First-principles data

formula & case & functional & remark & reaction energy with each species adsorbed separately [eV] \\
\hline
reaction Ru(tmm)(CO)2* → Ru(CO)2* + tmm* on Ru(0001) precovered with 9.8 O per nm² & 1.02 nm² cell, tmm: trimethylenemethane & rev-vdW-DF2 & this method puts whole depositions too far uphill & -0.53 \\